DFT results

Calculations on diamond-structure Si (Fd-3m) in which N replaces 1.56% of the atoms (N_N = 7.7×10²⁰ cm⁻³) (without spin-orbit coupling, r2SCAN cell size and shape kept as before doping, periodically spaced neutral dopants, local point group 3m) with r²SCAN (remark: not checked against measurements; another form is close in energy, and other methods may prefer it) yield a change in energy on doping of the lowest minority-spin level arising from the splitting of the conduction band edge of -0.127 eV, a minority-spin CB edge spectral weight in the lowest split component of 51 %, a change in energy with doping of the next-to-lowest level split from the bottom of the conduction band, for minority spin of 0.129 eV, a host CBM character of the second-lowest CBM-derived minority-spin level of 21 %, a shift on doping of the third-lowest level into which the conduction band edge splits (minority spin) of 0.316 eV and a spectral weight of the third-lowest level into which the conduction band edge splits (minority spin) of 23 %. With HSE06 on r2SCAN+rVV10 geometries, we obtain for 2H-WS2 (P63/mmc) with 6.25% of the S atoms replaced by N (2.3×10²¹ cm⁻³) (bulk layered compound, periodic impurities in the neutral charge state, lattice vectors from r2SCAN+rVV10 before doping, SOC off) (remark: not checked against measurements; its carriers are neither clearly free nor bound) a ΔEC on doping, lowest sublevel of the split edge of 0.074 eV, a spectral weight of the lowest level of the split conduction band edge of 39 %, a shift with doping of the next-to-lowest level of the split conduction band minimum (CBM) of 0.224 eV, a spectral weight of the second-lowest level of the split conduction band edge of 23 %, a doping-induced shift of the third-lowest CBM sublevel of 0.328 eV and a spectral weight of the third-lowest level into which the conduction band edge splits of 22 %. Calculations on 3C-SiC (F-43m) with Te on 0.926% of the C sites (4.5×10²⁰ cm⁻³) (periodic array of neutral dopants, at the undoped r2SCAN lattice, no spin-orbit coupling) with TASK on r2SCAN geometries (remark: not checked against measurements) yield a ΔEC on doping, lowest sublevel of the split edge of -0.372 eV, a spectral weight of the lowest level of the split conduction band edge of 31 %, a shift with doping of the next-to-lowest level of the split conduction band minimum (CBM) of 0.005 eV and a spectral weight of the second-lowest level of the split conduction band edge of 66 %. Calculations on InP:Sn (F-43m, N_Sn = 7.3×10²⁰ cm⁻³, 3.7% of In sites) (periodically repeated neutral impurity, at the pure host's r2SCAN+rVV10 lattice constants, SOC not included) with r²SCAN (remark: not checked against measurements) yield a ΔEC on doping, lowest sublevel of the split edge of -0.158 eV, a spectral weight of the lowest level of the split conduction band edge of 84 %, a shift with doping of the next-to-lowest level of the split conduction band minimum (CBM) of 0.399 eV and a spectral weight of the second-lowest level of the split conduction band edge of 16 %. Calculations on C2/m β-Ga2O3 with 4.17% Nb-for-Ga substitution (1.6×10²¹ dopants per cm³) (neutral dopant in a periodic supercell, site coordinated by 6 O, undoped r2SCAN lattice parameters, Cs site symmetry, without SOC) with LAK on r2SCAN geometries (remark: not checked against measurements; dopant states pin the Fermi level, so the carrier count is an estimate) yield a change in energy on doping of the lowest component of the split majority-spin conduction band edge of -0.004 eV, a lowest majority-spin CBM sublevel spectral weight of 30 %, a doping-induced shift of the second-lowest sublevel of the split conduction band edge (majority spin) of 0.156 eV and a spectral weight of the second-lowest level into which the conduction band edge splits (majority spin) of 66 %. Calculations on Sb-doped 4H-SiC (P6₃mc, 3.0×10²¹ cm⁻³, 6.25% of C sites substituted) (ordered neutral h-site dopants, 4 Si neighbors, undoped-host lattice (r2SCAN), site sym. 3m, w/o SOC) with LAK on r2SCAN geometries (remark: not checked against measurements; another form is close in energy, and other methods may prefer it; the conduction band edge is ill-defined) yield a change in energy on doping of the lowest component of the split majority-spin conduction band edge of -0.433 eV, a lowest majority-spin CBM sublevel spectral weight of 15 %, a doping-induced shift of the second-lowest sublevel of the split conduction band edge (majority spin) of 0.073 eV, a spectral weight of the second-lowest level into which the conduction band edge splits (majority spin) of 35 %, a shift on doping of the third-lowest level into which the conduction band edge splits (majority spin) of 0.284 eV and a spectral weight of the third-lowest level into which the conduction band edge splits (majority spin) of 27 %. Calculations on C2/m β-Ga2O3 with 4.17% Sb-for-Ga substitution (1.6×10²¹ dopants per cm³) (neutral dopant in a periodic supercell, site coordinated by 6 O, undoped r2SCAN lattice parameters, Cs site symmetry, without SOC) with r²SCAN (remark: not checked against measurements; another form is close in energy, and other methods may prefer it; the conduction band edge is ill-defined) yield a ΔEC on doping, lowest sublevel of the split edge of -1.044 eV, a spectral weight of the lowest level of the split conduction band edge of 48 %, a shift with doping of the next-to-lowest level of the split conduction band minimum (CBM) of 0.624 eV and a spectral weight of the second-lowest level of the split conduction band edge of 51 %. Calculations on InGaZnO4 (R3m) with Nb on 11.1% of the In sites (1.4×10²¹ cm⁻³) (crystal with Ga and Zn in separate layers, periodic array of neutral dopants, at the undoped r2SCAN lattice, site symmetry m, no spin-orbit coupling) with HSE06 on r2SCAN geometries (remark: not checked against measurements; another form is close in energy, and other methods may prefer it) yield a change in energy on doping of the lowest component of the split majority-spin conduction band edge of -0.516 eV, a lowest majority-spin CBM sublevel spectral weight of 12 %, a doping-induced shift of the second-lowest sublevel of the split conduction band edge (majority spin) of -0.012 eV and a spectral weight of the second-lowest level into which the conduction band edge splits (majority spin) of 86 %. With r²SCAN, we obtain for zinc-blende SiC (3C, F-43m) containing 7.6×10²⁰ Sb atoms/cm³ in place of 1.56% of the C atoms (periodic neutral impurities, r2SCAN lattice of the undoped host, spin-orbit coupling neglected) (remark: not checked against measurements) a ΔEC on doping, lowest sublevel of the split edge of -0.285 eV, a spectral weight of the lowest level of the split conduction band edge of 32 %, a shift with doping of the next-to-lowest level of the split conduction band minimum (CBM) of 0.030 eV and a spectral weight of the second-lowest level of the split conduction band edge of 66 %. With HSE06 on r2SCAN geometries, we obtain for zinc-blende SiC (3C, F-43m) containing 7.6×10²⁰ As atoms/cm³ in place of 1.56% of the C atoms (periodic neutral impurities, r2SCAN lattice of the undoped host, spin-orbit coupling neglected) (remark: not checked against measurements) a ΔEC on doping, lowest sublevel of the split edge of -0.253 eV, a spectral weight of the lowest level of the split conduction band edge of 33 %, a shift with doping of the next-to-lowest level of the split conduction band minimum (CBM) of -0.012 eV and a spectral weight of the second-lowest level of the split conduction band edge of 66 %. Calculations on Bi-doped 4H-SiC (P6₃mc, 1.0×10²¹ cm⁻³, 2.08% of Si sites substituted) (periodic supercell, dopant charge state q = 0, k site next to 4 C, undoped r2SCAN cell parameters, site point group 3m, SOC not included) with LAK on r2SCAN geometries (remark: not checked against measurements; another form is close in energy, and other methods may prefer it) yield a change in energy on doping of the lowest component of the split majority-spin conduction band edge of -0.762 eV, a lowest majority-spin CBM sublevel spectral weight of 10 %, a doping-induced shift of the second-lowest sublevel of the split conduction band edge (majority spin) of -0.071 eV, a spectral weight of the second-lowest level into which the conduction band edge splits (majority spin) of 65 %, a shift on doping of the third-lowest level into which the conduction band edge splits (majority spin) of 0.052 eV and a spectral weight of the third-lowest level into which the conduction band edge splits (majority spin) of 18 %. With r²SCAN, we obtain for monoclinic β-Ga2O3 (C2/m) with 2.5% of the Ga atoms replaced by Nb (9.5×10²⁰ cm⁻³) (neutral dopant in a periodic supercell, site coordinated by 6 O, undoped r2SCAN lattice parameters, Cs site symmetry, without SOC) (remark: not checked against measurements; dopant states pin the Fermi level, so the carrier count is an estimate) a change in energy on doping of the lowest component of the split majority-spin conduction band edge of -0.131 eV, a lowest majority-spin CBM sublevel spectral weight of 12 %, a doping-induced shift of the second-lowest sublevel of the split conduction band edge (majority spin) of 0.063 eV and a spectral weight of the second-lowest level into which the conduction band edge splits (majority spin) of 85 %. Calculations on diamond-cubic Si (Fd-3m) with 3.12% of its atoms replaced by Bi (1.5×10²¹ cm⁻³) (periodic neutral impurities, r2SCAN lattice of the undoped host, spin-orbit coupling neglected) with LAK on r2SCAN geometries (remark: not checked against measurements) yield a ΔEC on doping, lowest sublevel of the split edge of -0.177 eV, a spectral weight of the lowest level of the split conduction band edge of 82 %, a shift with doping of the next-to-lowest level of the split conduction band minimum (CBM) of 0.301 eV and a spectral weight of the second-lowest level of the split conduction band edge of 14 %. Calculations on SiGe (F-43m) with C on 3.12% of the Ge sites (7.3×10²⁰ cm⁻³) (ordered alloy, periodic array of neutral dopants, at the undoped r2SCAN lattice, no spin-orbit coupling) with TASK on r2SCAN geometries (remark: not checked against measurements) yield a ΔEC on doping, lowest sublevel of the split edge of -0.063 eV, a spectral weight of the lowest level of the split conduction band edge of 81 %, a shift with doping of the next-to-lowest level of the split conduction band minimum (CBM) of 0.101 eV and a spectral weight of the second-lowest level of the split conduction band edge of 12 %. Calculations on Ge (Fd-3m) with Al on 0.463% of the Ge sites (2.0×10²⁰ cm⁻³) (periodic array of neutral dopants, at the undoped r2SCAN lattice, no spin-orbit coupling, conduction band edge taken at L) with r²SCAN (remark: not checked against measurements) yield a ΔEC on doping, lowest sublevel of the split edge of 0.011 eV, a spectral weight of the lowest level of the split conduction band edge of 75 %, a shift with doping of the next-to-lowest level of the split conduction band minimum (CBM) of 0.055 eV and a spectral weight of the second-lowest level of the split conduction band edge of 24 %. Calculations on 4H-SiC (P63mc) with Bi on 6.25% of the C sites (3.0×10²¹ cm⁻³) (periodic array of neutral dopants, site beside 4 Si (hexagonal), at the undoped r2SCAN lattice, site symmetry 3m, no spin-orbit coupling) with r²SCAN (remark: not checked against measurements; another form is close in energy, and other methods may prefer it; the conduction band edge is ill-defined) yield a change in energy on doping of the lowest minority-spin level arising from the splitting of the conduction band edge of -2.836 eV, a minority-spin CB edge spectral weight in the lowest split component of 8 %, a change in energy with doping of the next-to-lowest level split from the bottom of the conduction band, for minority spin of -0.394 eV, a host CBM character of the second-lowest CBM-derived minority-spin level of 16 %, a shift on doping of the third-lowest level into which the conduction band edge splits (minority spin) of -0.250 eV and a spectral weight of the third-lowest level into which the conduction band edge splits (minority spin) of 15 %. With HSE06 on r2SCAN geometries, we obtain for InGaZnO4 (R3m) with W on 25% of the In sites (3.1×10²¹ cm⁻³) (crystal with Ga and Zn in separate layers, periodic array of neutral dopants, at the undoped r2SCAN lattice, no spin-orbit coupling) (remark: not checked against measurements; dopant states pin the Fermi level, so the carrier count is an estimate) a change in energy on doping of the lowest component of the split majority-spin conduction band edge of -0.321 eV, a lowest majority-spin CBM sublevel spectral weight of 33 %, a doping-induced shift of the second-lowest sublevel of the split conduction band edge (majority spin) of 0.326 eV and a spectral weight of the second-lowest level into which the conduction band edge splits (majority spin) of 65 %. Calculations on 3C-SiC (F-43m) with N on 3.12% of the Si sites (1.5×10²¹ cm⁻³) (periodic array of neutral dopants, at the undoped r2SCAN lattice, site symmetry 3m, no spin-orbit coupling) with LAK on r2SCAN geometries (remark: not checked against measurements) yield a change in energy on doping of the lowest minority-spin level arising from the splitting of the conduction band edge of -0.089 eV, a minority-spin CB edge spectral weight in the lowest split component of 21 %, a change in energy with doping of the next-to-lowest level split from the bottom of the conduction band, for minority spin of 0.147 eV, a host CBM character of the second-lowest CBM-derived minority-spin level of 65 %, a shift on doping of the third-lowest level into which the conduction band edge splits (minority spin) of 0.349 eV and a spectral weight of the third-lowest level into which the conduction band edge splits (minority spin) of 9 %. Calculations on P63mc ZnO containing 1.2×10²¹ cm⁻³ of Sb_Zn substitutional defects (2.78% of Zn sites) (without spin-orbit coupling, r2SCAN cell size and shape kept as before doping, periodically spaced neutral dopants, local point group 3m) with LAK on r2SCAN geometries (remark: not checked against measurements; another form is close in energy, and other methods may prefer it) yield a ΔEC on doping, lowest sublevel of the split edge of -1.264 eV, a spectral weight of the lowest level of the split conduction band edge of 28 %, a shift with doping of the next-to-lowest level of the split conduction band minimum (CBM) of 0.435 eV and a spectral weight of the second-lowest level of the split conduction band edge of 68 %. With r²SCAN, we obtain for the R3m phase of InGaZnO4 with antimony impurities occupying 6.25% of the indium lattice sites (7.7×10²⁰ per cm³) (Ga/Zn layer-ordered crystal, periodic neutral dopants, pristine r2SCAN cell, no SOC) (remark: not checked against measurements; the conduction band edge is ill-defined) a ΔEC on doping, lowest sublevel of the split edge of -0.569 eV, a spectral weight of the lowest level of the split conduction band edge of 55 %, a shift with doping of the next-to-lowest level of the split conduction band minimum (CBM) of 0.558 eV and a spectral weight of the second-lowest level of the split conduction band edge of 44 %. With TASK on r2SCAN geometries, we obtain for Ga-doped 4H-SiC (P6₃mc, 3.0×10²¹ cm⁻³, 6.25% of Si sites substituted) (ordered neutral h-site dopants, 4 C neighbors, undoped-host lattice (r2SCAN), site sym. 3m, w/o SOC) (remark: not checked against measurements; another form is close in energy, and other methods may prefer it; its carriers are neither clearly free nor bound) a ΔEC on doping, lowest sublevel of the split edge of 0.061 eV, a spectral weight of the lowest level of the split conduction band edge of 26 %, a shift with doping of the next-to-lowest level of the split conduction band minimum (CBM) of 0.151 eV, a spectral weight of the second-lowest level of the split conduction band edge of 47 %, a doping-induced shift of the third-lowest CBM sublevel of 0.474 eV and a spectral weight of the third-lowest level into which the conduction band edge splits of 17 %. Calculations on 2H-WS2 (P63/mmc) with Br on 1.56% of the S sites (5.7×10²⁰ cm⁻³) (bulk layered crystal, periodic array of neutral dopants, at the undoped r2SCAN+rVV10 lattice, no spin-orbit coupling) with r2SCAN on r2SCAN+rVV10 geometries (remark: not checked against measurements) yield a change in energy on doping of the lowest component of the split majority-spin conduction band edge of -0.164 eV, a lowest majority-spin CBM sublevel spectral weight of 29 %, a doping-induced shift of the second-lowest sublevel of the split conduction band edge (majority spin) of -0.066 eV and a spectral weight of the second-lowest level into which the conduction band edge splits (majority spin) of 55 %. With TASK on r2SCAN geometries, we obtain for InAs:Ge (F-43m, N_Ge = 6.6×10²⁰ cm⁻³, 3.7% of In sites) (periodically repeated neutral impurity, at the pure host's r2SCAN+rVV10 lattice constants, SOC not included) (remark: not checked against measurements; its carriers are neither clearly free nor bound; the conduction band edge is ill-defined) a ΔEC on doping, lowest sublevel of the split edge of -0.317 eV, a spectral weight of the lowest level of the split conduction band edge of 75 %, a shift with doping of the next-to-lowest level of the split conduction band minimum (CBM) of 0.560 eV and a spectral weight of the second-lowest level of the split conduction band edge of 23 %. Calculations on diamond-structure Ge (Fd-3m) in which B replaces 1.56% of the atoms (N_B = 6.8×10²⁰ cm⁻³) (neutral dopants in a periodic supercell, undoped r2SCAN lattice parameters, without SOC, CBM taken at L) with LAK on r2SCAN geometries (remark: not checked against measurements) yield a ΔEC on doping, lowest sublevel of the split edge of 0.018 eV, a spectral weight of the lowest level of the split conduction band edge of 89 %, a shift with doping of the next-to-lowest level of the split conduction band minimum (CBM) of 0.076 eV and a spectral weight of the second-lowest level of the split conduction band edge of 9 %.